DFT results

Task: estimate the HSE06 result for Mg5PdAl (P4/mmm, No. 123).
Answer: DOS near E_F (about ±0.4 eV) 0.301 states/eV per atom

Task: estimate the PBEsol result for a neutral C vacancy (site 1 of 3) in Hf4TaC5 (R-3m) (30-atom cell).
Answer: DOS near E_F (about ±0.4 eV) 0.223 states/eV per atom

Q: What does r2SCAN give for Mg substituting for Ti in Ti2PdAl8 (P4/mmm) (1 in 8)?
A: The DOS near E_F (about ±0.4 eV) is 0.427 states/eV per atom.

Task: estimate the HSE06 result for Ta on the Hf site (Ta_Hf) (13-fold site) in Hf3Pd4Ge2Si2 (C2/m, No. 12) (1-in-9 replacement).
Answer: DOS near E_F (about ±0.4 eV) 0.259 states/eV per atom

Q: What does r2SCAN-L give for Rh4NiZnIn2 (P4/mmm, No. 123)?
A: The DOS near E_F (about ±0.4 eV) is 0.604 states/eV per atom, the spin polarisation in the vicinity of the Fermi level is -43.65 % and the largest local magnetic moment (spin contribution) is 0.997 μ_B.

Task: estimate the optB88-vdW result for Y substituting for La in LaCu2Zn4 (I4/mmm) (1 in 4).
Answer: DOS near E_F (about ±0.4 eV) 0.317 states/eV per atom

Q: What does vdW-DF3-opt2 give for ordered Hf0.5Zr1.5N (Amm2, No. 38)?
A: The DOS near E_F (about ±0.4 eV) is 0.508 states/eV per atom.

Task: estimate the AM05 result for Ni2HfGe2 (I4/mmm, No. 139).
Answer: DOS near E_F (about ±0.4 eV) 0.604 states/eV per atom

Q: What does PBEsol give for Zn substituting for Si (5-fold site) in NpIr2Si2 (P4/nmm) (25% Zn) (remark: not the ground state)?
A: The DOS near E_F (about ±0.4 eV) is 1.648 states/eV per atom, the spin polarisation in the vicinity of the Fermi level is 66.66 %, the total spin magnetic moment of the cell is 7.227 μ_B and the largest local magnetic moment (spin contribution) is 3.504 μ_B.

Task: estimate the PBEsol result for a neutral Sb vacancy defect (Vac_Sb) (4-fold site) in Sr2Ni4SnSb3 (P-4m2, No. 115) (30-site supercell).
Answer: DOS near E_F (about ±0.4 eV) 0.652 states/eV per atom

Q: What does WC give for W4Ni11Pt (I-42m)?
A: The DOS near E_F (about ±0.4 eV) is 0.404 states/eV per atom.

Q: What does vdW-DF3-opt1 give for Sb on the Si site (Sb_Si) (next to 5 Si, 4 V and 1 W) in VW2MoSi8 (P4/mmm, No. 123) (1-in-32 replacement)?
A: The DOS near E_F (about ±0.4 eV) is 0.223 states/eV per atom.

Q: What does PBEsol give for a neutral Co vacancy defect (Vac_Co) in FeCoSn4 (I422, No. 97) (24-site supercell)?
A: The DOS near E_F (about ±0.4 eV) is 0.724 states/eV per atom, the spin polarisation in the vicinity of the Fermi level is -22.82 %, the total spin magnetic moment of the cell is 3.262 μ_B and the largest local magnetic moment (spin contribution) is 1.408 μ_B.

Task: estimate the WC result for Ca3Cu4 (R-3, No. 148).
Answer: DOS near E_F (about ±0.4 eV) 0.469 states/eV per atom

Q: What does HSE06 give for HfTa3Nb2N6 (P3m1, No. 156)?
A: The DOS near E_F (about ±0.4 eV) is 0.146 states/eV per atom.

Q: What does r2SCAN+rVV10 give for Li on the Ti site (Li_Ti) in delta-titanium nitride (1-in-16 replacement)?
A: The DOS near E_F (about ±0.4 eV) is 0.386 states/eV per atom.

Task: estimate the r2SCAN+D3(BJ) result for Sb on the Se site (Sb_Se) (site 4 of 4) in SnPtSe4 (P-3m1, No. 164) (1-in-24 replacement).
Answer: DOS near E_F (about ±0.4 eV) 0.182 states/eV per atom

Task: estimate the PBEsol result for a neutral Si vacancy (next to 2 Si, 2 Ti, 4 V and 3 Zr) in Zr3Ti3V4Si6 (Amm2) (32-atom cell) (remark: doubtful: the average over energy may be far from the value at the Fermi level itself, and can even change the other way).
Answer: DOS near E_F (about ±0.4 eV) 0.750 states/eV per atom

Task: estimate the PBEsol result for Ti4NbC3N2 (R-3m, No. 166).
Answer: DOS near E_F (about ±0.4 eV) 0.307 states/eV per atom

Task: estimate the PBEsol result for Ti on the Sc site (Ti_Sc) in ScCuGa2 (P4/mmm, No. 123) (1-in-8 replacement).
Answer: DOS near E_F (about ±0.4 eV) 0.480 states/eV per atom

Task: estimate the HLE17 result for Si on the Al site (Si_Al) in Ni5Al2Ge (C2/m, No. 12) (1-in-8 replacement) (remark: doubtful: the average over energy may be far from the value at the Fermi level itself, and can even change the other way).
Answer: DOS near E_F (about ±0.4 eV) 0.487 states/eV per atom

Task: estimate the HSE06 result for Pb on the Sb site (Pb_Sb) in Zr5Sb3As (P6_3/mcm, No. 193) (1-in-12 replacement).
Answer: DOS near E_F (about ±0.4 eV) 0.437 states/eV per atom

Task: estimate the optB88-vdW result for PbO2 (Pnma) (remark: doubtful: the average over energy may be far from the value at the Fermi level itself, and can even change the other way).
Answer: DOS near E_F (about ±0.4 eV) 0.573 states/eV per atom

Task: estimate the PBEsol result for Sn on the Sb site (Sn_Sb) in Sc3Sb2Te (C2/m, No. 12) (1-in-10 replacement).
Answer: DOS near E_F (about ±0.4 eV) 0.363 states/eV per atom

Task: estimate the r2SCAN result for Ta4Nb4Pb (Imm2, No. 44) (remark: doubtful: the cells may differ in a second way, such as a distortion that only some of them made, so their differences needn't come from the stated change).
Answer: DOS near E_F (about ±0.4 eV) 0.865 states/eV per atom and energy of mixing ΔE_mix (reference states: Nb8Pb and Ta8Pb, both in space group I4/mmm) -6.717 meV atom⁻¹

Q: What does PBEsol give for a neutral He interstitial in RuTlTeO6 (P312) (27-atom cell)?
A: The DOS near E_F (about ±0.4 eV) is 0.411 states/eV per atom, the spin polarisation in the vicinity of the Fermi level is -14.11 %, the total spin magnetic moment of the cell is 3.649 μ_B and the largest local magnetic moment (spin contribution) is 0.839 μ_B.

Task: estimate the optB88-vdW result for Nb3Mo5CN7 (Pm, No. 6).
Answer: DOS near E_F (about ±0.4 eV) 0.309 states/eV per atom

Q: What does v2-sregTM give for Pt substituting for Y in CrB-type YSi (Cmcm) (25% Pt)?
A: The DOS near E_F (about ±0.4 eV) is 0.543 states/eV per atom.

Task: estimate the r2SCAN+D3(BJ) result for Ta on the Nb site (Ta_Nb) (6-fold site) in ordered NbWS3.5Te0.5 (Cm, No. 8) (1-in-8 replacement) (remark: doubtful: the cell's symmetry or starting geometry may have kept it from a lower structure).
Answer: DOS near E_F (about ±0.4 eV) 0.465 states/eV per atom

Q: What does PBEsol give for Li on the Cu site (Li_Cu) in CuNi2TeO6 (R3, No. 146) (1-in-4 replacement)?
A: The DOS near E_F (about ±0.4 eV) is 0.426 states/eV per atom, the spin polarisation in the vicinity of the Fermi level is -55.97 %, the total spin magnetic moment of the cell is 4 μ_B and the largest local magnetic moment (spin contribution) is 1.407 μ_B.

Task: estimate the r2SCAN result for Ga substituting for Zn (12-fold site) in Sc2Cu2Zn3 (C2/m) (1 in 12).
Answer: DOS near E_F (about ±0.4 eV) 0.565 states/eV per atom

Task: estimate the r2SCAN result for Cu substituting for Si in La4Si2Sb (I-42d) (1 in 8).
Answer: DOS near E_F (about ±0.4 eV) 0.716 states/eV per atom